Calculated properties

## electron-induced heterolysis InCl(OH)2 → InCl(OH)⁺ + OH⁻ in the gas phase
B2GP-PLYP-D3(BJ)//ωB97X-D3(BJ) results
remark: not checked against measurements
E_th (thermochemical, 0 K): 9.66 eV

## amorphous InGaZnO4 generated with a cooling rate of 3 K/ps, Ga atom (bonded to 4 O; 3.83 Å from the defect) at an O vacancy (charge +2; the missing O was bonded to 1 In and 2 Ga; nearest metals Ga at 2.2 Å, In at 2.5 Å, Ga at 2.7 Å, Ga at 3.2 Å and In at 3.7 Å)
r2SCAN meta-GGA results
remark: such values missed their lab check; a learned potential made the glass; includes a lasting rearrangement of the glass
C_Q(⁷¹Ga): -23.4 MHz
asymmetry parameter η of the electric field gradient tensor: 0.69

## CH3N(CH3)CH2CHN(CH3)CH3/CoAl(110) with mixed Al/Co termination
r2SCAN+rVV10//rev-vdW-DF2 results
remark: the same calculation in rev-vdW-DF2 missed its lab check; the slab's lower magnetic state isn't used
formation energy referenced to gas-phase CH4, NH3 and H2: 5.14 eV

## V atom in place of Mo in an isolated MoS2 monolayer (2H polytype) with both in-plane lattice constants expanded by 4%
r2SCAN+rVV10+SOC results
remark: such values missed their lab check
ε(0/-) − E_v: 0.47 eV
E_c − ε(0/-): 0.40 eV
Fermi-level position of the 0/-1 charge-state transition, with the vacuum level as zero: -5.43 eV

## amorphous In-Ga-O with In:Ga = 1:2, O atom (bonded to 1 In and 2 Ga; 2.15 Å from the defect) at an O vacancy (charge +2; the missing O was bonded to 2 In and 2 Ga; nearest metals In at 2.1 Å, Ga at 2.4 Å, Ga at 2.5 Å, In at 2.5 Å and Ga at 3.6 Å)
LAK on r2SCAN geometries results
remark: such values missed their lab check; a learned potential made the glass
nuclear quadrupole coupling constant C_Q of ¹⁷O: 5.85 MHz

## WSe2 (4 layers, stacking order AbA CaC BcB CbC), sites labeled bottom to top, uppercase for anions and lowercase for cations
r2SCAN+rVV10 results
remark: not checked against measurements
absolute Γ-point VBM position (referenced to the vacuum above): -5.048 eV
layer 1 contribution to the VBM (layers counted from the bottom): 18 %
layer 2 contribution to the VBM (layers counted from the bottom): 48 %
layer 3 contribution to the VBM (layers counted from the bottom): 29 %
layer 4 contribution to the VBM (layers counted from the bottom): 5 %
CBM at 0.53 of Γ→K vs. vacuum (top surface): -3.783 eV

## O2 on a fluorinated monoclinic HfO2(001) slab with 7.6 F in bridging sites per nm², molecularly adsorbed at 0.95 per nm²
HSE06-D3//r2SCAN+rVV10 results
remark: not checked against measurements; one of several forms of this termination; the surface is metastable, as it has a lower form
ΔE_ads (negative means binding): -0.17 eV

## dissociative electron capture by gaseous ClNO to give NCl + O⁻
CCSD(T)//ωB97X-D3(BJ) results
remark: not checked against measurements
E_th (thermochemical, 0 K): 3.87 eV

## the reaction Ni(tmeda)Cl2* + AlCl2* → Ni(tmeda)Cl* + AlCl3* on Al/Ni-terminated NiAl(110), tmeda: tetramethylethylenediamine
rev-vdW-DF2 results
remark: this method puts whole depositions too far uphill
energy change of the surface reaction, each species adsorbed on its own: -1.22 eV

## the hcp Ru(0001) / Sc-terminated C15 Al2Sc(111) junction, listed from the bottom up, matched at 4:1 surface cells, strained by up to 0.6%, close-packed rows parallel
r2SCAN meta-GGA results
remark: an idealized interface
interfacial layer separation between the bottom Ru and the top Al2Sc: 0.80 Å
interfacial Ru-Al bond length (shortest), lower Ru and upper Al2Sc: 2.53 Å
interfacial Ru-Sc bond length (shortest), lower Ru and upper Al2Sc: 2.80 Å

## thermal ALD of Ir on Ir(111) using Ir(C2H4)2(acac) and Zn(C2H5)2, doses: 10 Pa for 2 s then 100 Pa for 10 s, with 5 s purges, acac: acetylacetonate
a mean-field microkinetic model on rev-vdW-DF2 (worse than guessing on published processes) results
remark: this model missed its lab check; the model has no sink for the precursor's carbon, so any that stays limits growth; no growth of Ir, with solid C favoured; that may be false, as this functional puts deposition too far uphill
net areal density of Ir atoms added per cycle at 100 °C: 0.00 atoms/nm²
net areal density of Ir atoms added per cycle at 200 °C: 0.00 atoms/nm²
net areal density of Ir atoms added per cycle at 300 °C: 0.011 atoms/nm²

## the gas-phase reaction SiH3(NsBu2) + H2O → SiH3(OH) + HNsBu2
ωB97M-V//PBE0-D3(BJ) results
remark: not checked against measurements
reaction enthalpy ΔH_r at T = 298 K: -42.1 kJ mol⁻¹
reaction free energy at 298 K and 1 bar: -50 kJ mol⁻¹
reaction free energy at 500 K and 1 bar: -56 kJ mol⁻¹
reaction free energy at 700 K and 1 bar: -62 kJ mol⁻¹

## amorphous In-Zn-O with In:Zn = 2:1, O atom (bonded to 4 In; 3.46 Å from the defect) at an O vacancy holding one H (charge +1; as H on metal; the missing O was bonded to 3 In; nearest metals In at 2.0 Å, In at 2.1 Å, In at 2.8 Å, In at 3.3 Å and In at 3.7 Å)
r2SCAN meta-GGA results
remark: not checked against measurements; a learned potential made the glass; without the cell's charged background, about 0.2 eV higher per unit of positive charge; with the core hole its sign may differ
initial-state oxygen 1s core-electron binding energy minus its mean value in the film without defects: 0.13 eV
initial-state ΔBE(O 1s) vs. the same atom without the defect: 0.08 eV

## cubic CdS in F-43m, #216, interstitial P
G₀W₀@r2SCAN + r2SCAN relaxation energies results
remark: a lower state may be missing; a charge may not be stable; not converged with the cell's size; not checked against measurements
ε(2+/+) − E_v: 1.06 eV

## homogeneous gas-phase silylation step Al(CH3)2Cl + Si2H6 → Al(SiH3)(CH3)Cl + SiH3CH3
CCSD(T)//ωB97X-D3(BJ) results
remark: not checked against measurements
enthalpy change of the reaction at 298 K: 3.7 kJ mol⁻¹

## dissociation of adsorbed CNH2 into adsorbed CNH and adsorbed H on the Ru/Si-terminated (110) surface of CsCl-type RuSi
harmonic transition-state theory on r2SCAN+rVV10//rev-vdW-DF2 results
remark: the same calculation in rev-vdW-DF2 missed its lab check on barriers
200 °C forward rate constant, log10(k/s⁻¹): 0.4
300 °C forward rate constant, log10(k/s⁻¹): 2.7
400 °C forward rate constant, log10(k/s⁻¹): 4.3
base-10 logarithm of the per-site reverse rate constant in s⁻¹ at 300 °C and unit coverages: 1.4

## amorphous In-Ga-Zn oxide (In:Ga:Zn = 4:1:1), O atom (bonded to 4 In; 2.49 Å from the defect) at an O vacancy (charge 0; the missing O was bonded to 4 In; nearest metals In at 1.7 Å, In at 1.9 Å, In at 2.4 Å, In at 2.7 Å and In at 3.5 Å)
r2SCAN meta-GGA results
remark: such values missed their lab check; a learned potential made the glass
nuclear quadrupole coupling constant C_Q of ¹⁷O: -1.17 MHz
asymmetry parameter η of the electric field gradient tensor: 0.72

## HfO2 with an interfacial layer of SiO2 on Si0.75Ge0.25(001) strained to match silicon, Si atom (bonded to 2 Si at 2.33 to 2.39 Å and 2 Ge at 2.39 to 2.40 Å; 3.1 Å into the Si0.75Ge0.25 from the Si0.75Ge0.25/SiO2 interface at the channel's lower face) in a stack
r2SCAN ΔSCF on HSE06 geometries results
remark: atoms' shifts narrowly missed their lab check; one small model of the interface; the alloy is an ordered stand-in; the frozen core made Si's shifts 12% too large in test molecules
Si 2p chemical shift from the average binding energy in the bulk-like region of the Si0.75Ge0.25: 0.06 eV

## ZrN in Fm-3m, randomly placed Si atoms on Zr sites, 2.9 per 100 lattice sites, or 6% of the Zr sites
DFT (PBEsol) results
typical Si–Si nearest-neighbor distance: 4.88 Å
typical shortest Si–Zr distance for each Si atom: 3.12 Å
typical shortest Si–N distance for each Si atom: 1.91 Å
typical Zr–Zr nearest-neighbor distance: 3.18 Å
typical shortest Zr–N distance for each Zr atom: 2.25 Å
typical N–N nearest-neighbor distance: 3.18 Å

## clean RuAl(110), C atom (bonded to H and 2 O, and to Ru of the surface) of intact adsorbed HCOOH, adsorbed at a surface density of 1.00 × 10¹⁴ per cm²
r2SCAN ΔSCF on r2SCAN+rVV10 geometries results
remark: not checked against measurements; at best metastable, as a reacted form is lower
C 1s core-level shift relative to C bonded to H and 2 O in gas-phase HCOOH, with the work function of the adsorbate-free surface added: -4.39 eV
initial-state part of the C 1s shift (relative to C bonded to H and 2 O in gaseous HCOOH, after adding the adsorbate-free surface's work function): 0.11 eV
final-state (screening) part of the C 1s shift (relative to C bonded to H and 2 O in gaseous HCOOH, after adding the adsorbate-free surface's work function): -4.50 eV

## the reaction AlH3(N(CH3)3)* → AlH3* + N(CH3)3* on Ru(0001) precovered with 13.8 Al per nm², 1.02 nm² cell
RPBE//rev-vdW-DF2 results
remark: the surface itself rearranges; no saddle, as the path falls straight to the products
barrier along the proposed path, relative to the gas-phase reactant: 0.06 eV

## water attack facilitated by HF(aq) on the SiN_x model cluster Si(NHSiH3)2F-NHSiH3 with rupture of the Si–N bond, associative pathway, 3 additional explicit waters, etchant concentration 1 mol/L
r2SCAN-D4/SMD//B3LYP-D4 results
remark: this method missed its lab check; ωB97M-V's Si-N barriers are far below those from measured etch rates
Gibbs energy of activation at 25 °C taken as the largest increase from the reactants or any preceding minimum on or off the reaction path: 54.9 kJ mol⁻¹
log10(k_Eyring/s⁻¹) per bond at 25 °C with 1 mol/L etchant: 3.2

## wet-etch step in which aqueous HF cleaves the Si-H bond of SiGe (modeled as the cluster Si(GeH3)2F-H), associative pathway, 3 additional explicit waters, etchant concentration 1 mol/L
ωB97M-V/SMD//B3LYP-D4 results
remark: this method missed its lab check
Gibbs free energy barrier at 25 °C (largest rise from the reactants or any preceding minimum): 64.5 kJ mol⁻¹
log10(k_Eyring/s⁻¹) per bond at 25 °C with 1 mol/L etchant: 1.5
log_10 of the per-bond second-order Eyring rate constant (M⁻¹ s⁻¹) at 25 °C in the dilute limit: 1.5

## amorphous Al2O3 with 7.2×10¹⁴ OH/cm², reaction MoOCl4 → MoOCl3* + Cl*, 1.11 nm² of surface per supercell
HSE06-D3(BJ)//r2SCAN+rVV10 results
remark: r2SCAN+rVV10 missed its lab check on barriers; includes a surface proton's move; one patch of a glass that a learned potential made; the saddle may be that of another motion; the slab has a lower form
activation energy from the adsorbed state: 1.36 eV